Simulation summary

r²SCAN+rVV10 run on VSn2PtTe8 (P3m1) finished: N(E) within ~0.4 eV of EF = 0.559 states/eV per atom, spin polarization near EF = 32.36 %, largest single-site spin moment (m_max) = 2.051 μ_B